Computed values

amorphous In-Ga oxide (In:Ga = 1:5), O atom (bonded to 2 Ga; 3.91 Å from the defect) at an O vacancy holding two H (charge +2; as one H on metal and a hydroxyl; the missing O was bonded to 3 Ga; nearest metals Ga at 1.8 Å, Ga at 2.1 Å, Ga at 2.1 Å, Ga at 3.1 Å and Ga at 3.6 Å)
functional: HSE06 on r2SCAN geometries
remark: such values missed their lab check; a learned potential made the glass
¹⁷O quadrupole coupling constant (C_Q): 5.50 MHz

amorphous In-Ga oxide (In:Ga = 1:1), O atom (bonded to 1 In and 2 Ga; 3.65 Å from the defect) at interstitial H (charge +1; as a hydroxyl; nearest metals In at 2.5 Å, Ga at 2.5 Å, Ga at 2.7 Å, Ga at 3.1 Å and Ga at 3.1 Å)
functional: LAK on r2SCAN geometries
remark: such values missed their lab check; a learned potential made the glass; includes a lasting rearrangement of the glass
¹⁷O quadrupole coupling constant (C_Q): 5.25 MHz

a-In–Ga–Zn–O with cation ratio In:Ga:Zn = 3:2:1, O atom (bonded to 2 In and 2 Zn; 3.90 Å from the defect) at interstitial H (charge +1; as a hydroxyl; nearest metals Zn at 2.4 Å, Ga at 2.5 Å, Zn at 2.5 Å, In at 2.9 Å and In at 3.1 Å)
functional: r2SCAN
remark: such values missed their lab check; a learned potential made the glass
¹⁷O quadrupole coupling constant (C_Q): 2.50 MHz
asymmetry η_Q of the quadrupole coupling tensor: 0.40

non-crystalline Ga-Zn oxide of metal composition Ga:Zn = 5:1, O atom (bonded to 3 Ga; 2.67 Å from the defect) at an O vacancy with one H 2.8 Å away (charge -1; as H on metal; the missing O was bonded to 3 Ga; the metals nearest to the vacant site are Ga at 1.5 Å, Ga at 1.6 Å, Ga at 2.3 Å, Ga at 2.9 Å and Ga at 3.1 Å)
functional: HSE06 on r2SCAN geometries
remark: such values missed their lab check; a learned potential made the glass; metals trap two of the electrons
¹⁷O quadrupole coupling constant (C_Q): 6.14 MHz

non-crystalline Ga-Zn oxide of metal composition Ga:Zn = 2:1, O atom (bonded to 1 Ga and 2 Zn; 2.62 Å from the defect) at interstitial H (charge +1; as a hydroxyl; nearest metals Ga at 2.4 Å, Ga at 2.6 Å, Zn at 2.6 Å, Ga at 2.6 Å and Zn at 3.2 Å)
functional: r2SCAN
remark: such values missed their lab check; a learned potential made the glass; the sign means little, as η is near 1
¹⁷O quadrupole coupling constant (C_Q): -3.18 MHz
asymmetry η_Q of the quadrupole coupling tensor: 0.95

a-In–Ga–Zn–O with cation ratio In:Ga:Zn = 2:3:1, O atom (bonded to 2 In and 1 Ga; 3.23 Å from the defect) at an O vacancy (charge +2; the missing O was bonded to 2 In and 2 Ga; nearest metals Ga at 2.1 Å, In at 2.3 Å, Ga at 2.4 Å, In at 2.7 Å and Ga at 3.3 Å)
functional: r2SCAN
remark: such values missed their lab check; a learned potential made the glass
¹⁷O quadrupole coupling constant (C_Q): 3.80 MHz
asymmetry η_Q of the quadrupole coupling tensor: 0.55

non-crystalline In-Zn oxide of metal composition In:Zn = 1:3, O atom (bonded to 2 In and 2 Zn; 3.18 Å from the defect) at two interstitial H from a split H2 (charge 0; as one H on metal and a hydroxyl; the metals nearest to either H are Zn at 1.6 Å, Zn at 2.3 Å, Zn at 2.4 Å, Zn at 2.4 Å and Zn at 2.6 Å)
functional: LAK on r2SCAN geometries
remark: such values missed their lab check; a learned potential made the glass
¹⁷O quadrupole coupling constant (C_Q): -2.05 MHz

non-crystalline In-Zn oxide of metal composition In:Zn = 1:2, O atom (neighbours Zn at 2.05 Å (which has 4 O), In at 2.09 Å (4 O), In at 2.11 Å (5 O); 2.55 Å from the defect) at an O vacancy holding two H (charge 0; as two H on metals; the missing O was bonded to 2 In and 1 Zn; nearest metals Zn at 1.8 Å, In at 1.9 Å, In at 2.4 Å, In at 3.1 Å and Zn at 3.6 Å)
functional: LAK on r2SCAN geometries
remark: such values missed their lab check; a learned potential made the glass
¹⁷O quadrupole coupling constant (C_Q): -5.36 MHz
asymmetry η_Q of the quadrupole coupling tensor: 0.85

non-crystalline In-Zn oxide of metal composition In:Zn = 2:1, O atom (bonded to 2 In and 1 Zn; 1.79 Å from the defect) at interstitial H (charge -1; as a hydroxyl; nearest metals Zn at 2.1 Å, Zn at 2.4 Å, In at 2.7 Å, In at 2.8 Å and In at 2.9 Å)
functional: r2SCAN
remark: such values missed their lab check; a learned potential made the glass; it may ionize in a larger cell; metals trap two of the electrons, and in HSE06 such forms are almost never as stable as charge +1
¹⁷O quadrupole coupling constant (C_Q): -2.86 MHz
asymmetry η_Q of the quadrupole coupling tensor: 0.50

amorphous form of In2O3, O atom (bonded to 4 In; 3.72 Å from the defect) at interstitial H (charge -1; as H on metal; nearest metals In at 2.1 Å, In at 2.2 Å, In at 2.4 Å, In at 2.5 Å and In at 3.2 Å)
functional: r2SCAN
remark: such values missed their lab check; a learned potential made the glass; usually not the lowest form at this charge; includes a lasting rearrangement of the glass
¹⁷O quadrupole coupling constant (C_Q): -2.99 MHz
asymmetry η_Q of the quadrupole coupling tensor: 0.54

amorphous form of Ga2O3, O atom (bonded to 3 Ga; 3.45 Å from the defect) (the higher in coupling of 2 such) at an O vacancy with one H 2.4 Å away (charge -1; as H on metal; the missing O was bonded to 4 Ga; the metals nearest to the vacant site are Ga at 1.2 Å, Ga at 1.5 Å, Ga at 3.2 Å, Ga at 3.4 Å and Ga at 3.4 Å)
functional: HSE06 on r2SCAN geometries
remark: such values missed their lab check; a learned potential made the glass; metals trap two of the electrons
¹⁷O quadrupole coupling constant (C_Q): 5.08 MHz

a-In–Ga–Zn–O with cation ratio In:Ga:Zn = 1:3:2, O atom (bonded to 1 In, 1 Ga and 1 Zn; 3.28 Å from the defect) at an O vacancy (charge +2; the missing O was bonded to 1 In, 1 Ga and 2 Zn; nearest metals Ga at 1.9 Å, Zn at 2.3 Å, Zn at 2.3 Å, In at 2.8 Å and Zn at 3.4 Å)
functional: LAK on r2SCAN geometries
remark: such values missed their lab check; a learned potential made the glass
¹⁷O quadrupole coupling constant (C_Q): 4.59 MHz

low-density amorphous InGaZnO4 (4.75 g/cm³), O atom (bonded to 2 In and 1 Zn; 3.13 Å from the defect) at an O vacancy with one H 3.0 Å away (charge -1; as H on metal; the missing O was bonded to 2 In and 1 Zn; the metals nearest to the vacant site are In at 1.4 Å, In at 2.4 Å, Zn at 2.6 Å, Ga at 3.1 Å and In at 3.7 Å)
functional: HSE06 on r2SCAN geometries
remark: such values missed their lab check; a learned potential made the glass; metals trap two of the electrons, and in HSE06 such forms are almost never as stable as charge +1
¹⁷O quadrupole coupling constant (C_Q): 4.56 MHz

non-crystalline In-Zn oxide of metal composition In:Zn = 5:1, O atom (bonded to 4 In at 2.08 to 2.23 Å), quenched sample no. 4, free of defects
functional: HSE06 on r2SCAN geometries
remark: such values missed their lab check; a learned potential made the glass
¹⁷O quadrupole coupling constant (C_Q): 2.99 MHz

amorphous In-Ga oxide (In:Ga = 1:2), O atom (bonded to 3 Ga; 3.87 Å from the defect) at an O vacancy (charge 0; the missing O was bonded to 1 In and 2 Ga; nearest metals In at 1.6 Å, Ga at 1.7 Å, Ga at 2.4 Å, Ga at 3.2 Å and Ga at 3.7 Å)
functional: r2SCAN
remark: such values missed their lab check; a learned potential made the glass
¹⁷O quadrupole coupling constant (C_Q): 6.66 MHz
asymmetry η_Q of the quadrupole coupling tensor: 0.23

non-crystalline In-Ga oxide of metal composition In:Ga = 2:1, O atom (bonded to 4 In; 2.60 Å from the defect) at an O vacancy holding two H (charge +2; as one H on metal and a hydroxyl; the missing O was bonded to 4 In; nearest metals In at 2.1 Å, In at 2.2 Å, In at 2.5 Å, In at 2.6 Å and Ga at 3.6 Å)
functional: LAK on r2SCAN geometries
remark: such values missed their lab check; a learned potential made the glass
¹⁷O quadrupole coupling constant (C_Q): 3.58 MHz